r2SCAN + SOC gives trigonal LaPtCrO6 [P-31c, no. 163] a platinum orbital moment m_orb for S ∥ c of 0.030 μ_B, a chromium orbital moment m_orb for S ∥ c of -0.115 μ_B, an oxygen orbital moment m_orb for S ∥ c of 0.005 μ_B, an orbital magnetic moment of platinum with spins along [1 −1 0] of 0.035 μ_B, an orbital magnetic moment of chromium with spins along [1 −1 0] of -0.054 μ_B and an orbital magnetic moment of oxygen with spins along [1 −1 0] of 0.005 μ_B.